Within r2SCAN meta-GGA, the complex formed by hydrogen in an interstitial position and a zinc vacancy (H_i–V_Zn) in IGZO (InGaZnO4) (P2/m, No. 10) (Ga and Zn ordered in rows, charge -1, Cs symmetry, local vibrational mode: the 3rd highest of 3, a bend or wag of H across its bond to O) is found to have a harmonic wavenumber shift Δν for ¹⁸O-for-¹⁶O substitution at one oxygen atom 0.98 Å from the defect's hydrogen of -3.9 1/cm.
Within r2SCAN+rVV10, HF-adsorbed bixbyite Y2O3(111) (4.6 HF/nm², initially bare) (1.94 nm² cell) (remark: a rebuilt layer, which a real surface needn't reach) is found to have a ΔV_vac relative to the unmodified surface, referenced to the bulk-like potential in the slab interior of -1.37 eV.
the half-reaction [VF2(H2O)4]⁺(aq) + e⁻ → [VF2(H2O)4](aq) was studied in PBE0-D3(BJ)/SMD//B3LYP-D4 with no outer waters and a literature proton hydration energy (remark: the same calculation in ωB97M-V/SMD missed its lab check; the method's mean absolute error on like measurements is 0.38 V), where its standard reduction potential on the SHE scale equals -0.89 V.
the Au⁻ + H channel of DEA to gaseous AuH was studied in PBE0-D3(BJ)//ωB97X-D3(BJ) (remark: not checked against measurements), where its thermodynamic threshold (T = 0 K) equals 0.89 eV.
The reaction PH2* → PH* + H* (decomposition of an adsorbed fragment; the group's H moves to a surface Si atom that is two bonds from its site, and its P atom bonds to a surface Si atom that is two bonds from its site) at the two atoms of one dimer (Si-PH2 and Si-H) on otherwise clean Si(001)-2×1 (2.36 nm² cell) was studied in RPBE//r2SCAN+rVV10 (remark: r2SCAN+rVV10 missed its lab check on barriers; a bare dimer is flat rather than buckled in some state; a spin crossing wasn't calculated; its electronic state is in doubt), where its Ea,rev equals 1.32 eV.
the 180° domain wall parallel to (11-20) in Al0.917Gd0.083N (wurtzite, P6_3mc) (the armchair inversion boundary, one random arrangement of 240 sites) was studied in r2SCAN+rVV10, where its Al mean bond length (domain interior) equals 1.902 angstrom, its Gd mean bond length (domain interior) equals 2.229 angstrom, its Al mean bond length (domain wall) equals 1.895 angstrom and its Gd mean bond length (domain wall) equals 2.262 angstrom.
A platinum-for-silicon substitution (PtSi) in β-silicon nitride (net spin 1 μB at charge -3 and 0 μB at charge -4) was studied in HSE06 hybrid DFT (remark: an unsure charge correction; such barriers missed their lab check, and real ones can be far lower), where its classical electron trapping barrier from configuration-coordinate potential energy curves, defect charge -3 before capture equals 0.03 eV, its Marcus barrier for electron capture in charge state -3 equals 0.02 eV and its Marcus-theory energy barrier to hole capture, initial charge -4 equals 2.28 eV.
Within HISS, an interstitial O2 molecule in a-InZnO with In:Zn = 2:1 (at a site beside a void where it rests at charge 0 as a triplet O2 molecule, with O bonded to no metal, and O bonded to no metal) (remark: a learned potential made the glass; not checked against measurements, and a related check on crystals missed; one site in one model) is found to have an E_CBM - E(0/2-) of 0.54 eV, an E_CBM - E(0/1-) of 1.06 eV and an E_CBM - E(1-/2-) of 0.02 eV.
The recoil ejection of N from the surface of bare TiN(100) (kick 50° from the outward normal at a random open azimuth to the N atom, which has 5 N-Ti bonds to the surface and is outermost, 0.71 nm² cell at 0 K, one trajectory after a recoil of 12.61 eV) was studied in r2SCAN molecular dynamics, where its N rise (t = 68.26 fs) equals 3.52 angstrom.
Within transition-state theory on PBE0-D3(BJ), the gas-phase reaction InMe2(NMe2) → InHMe2 + MeN=CH2 (remark: not checked against measurements) is found to have a lg(k∞/s⁻¹) at T = 200 °C of -2.3, a lg(k∞/s⁻¹) at T = 300 °C of 0.5 and a lg(k∞/s⁻¹) at T = 400 °C of 2.5.
Within transition-state theory on optB88-vdW//r2SCAN+rVV10, tetrakis(dimethylamido)hafnium adsorbed on a full inhibitor layer of bis(dimethylamino)dimethylsilane (bound by SiMe2(NMe2)2 → SiC4H12N* + C2H6N*; 1.3 per nm²) on clean (110) surface of tungsten (1.48 nm² cell) (remark: not checked against measurements; with estimated vibrations) is found to have an Arrhenius activation energy of molecular desorption at 250 °C of 0.81 eV, a lg(k_des/s⁻¹), molecular desorption, T = 150 °C of 9.4, a lg(k_des/s⁻¹), molecular desorption, T = 250 °C of 11.3 and a lg(k_des/s⁻¹), molecular desorption, T = 350 °C of 12.5.
Within r2SCAN on r2SCAN+rVV10 geometries, a surface O atom (bonded to H and 3 Hf; 3.4 Å below the adsorbate-free surface's top heavy atom) beside reacted acetic acid (split into C2H3O2 (on Hf) and H (on O)) on amorphous HfO2 surface at a coverage of 6.7 F atoms per nm² (coverage 0.84 per nm²) (remark: one small patch, and a learned potential made the glass; the surface is metastable, as it has a lower form; other products may be lower) is found to have a net Bader charge of the oxygen atom in the ground state of -1.30 e and a Bader atomic charge q(O) in the core-hole final state, hole charge counted of -0.91 e.
Within ωB97M-V/C-PCM//B3LYP-D4, the wet chemical oxidation of the Ge-Si bond in SiGe (cluster model Ge(OH)2F-SiH3) by aqueous H2O2 (3 further explicit waters, etchant at 1 mol/L, multistep oxidation) (remark: this method missed its lab check; in ωB97M-V/SMD it lies below a neighboring minimum, so is no barrier from that side) is found to have a Gibbs free energy of TS3 (H transfer) relative to the separated reactants at 25 °C of -29.7 kJ mol⁻¹.
Within PBEsol on HSE06 geometries, the complex formed by a germanium-for-silicon substitution and an aluminum-for-silicon substitution (GeSi–AlSi) in alpha-quartz silica (P3221, No. 154) (charge 0, spin 1/2, about C1 symmetry, nucleus: Ge with 4 O at 1.71 to 1.80 Å, part of the defect, 1.8 Å from the atom with the most spin) (remark: HSE06, which gave the structure, may spread the hole too far) is found to have a ⁷³Ge NQCC (eQV_zz/h) of -19.7 MHz and an atomic spin population (Voronoi partitioning) of -0.005 electrons.
The reaction O(g) → O(surface) on O adsorbed on clean Cu(110), coverage 8.4 nm⁻² (0.72 nm² cell) was studied in r2SCAN+rVV10 (remark: this method missed its lab check; a rebuilt layer, which a real surface needn't reach), where its mean energy of reaction for building up this coverage from zero equals -4.92 eV.
Sn at the Σ9 (114)[1-10] symmetric tilt grain boundary in bcc Mo (one solute atom per 0.84 nm²) was studied in RPBE (remark: only its sign in r2SCAN was checked against measurements), where its Rice-Wang strengthening energy per solute atom (positive = strengthening, negative = embrittling), solute left at its as-cleaved site equals -1.19 eV.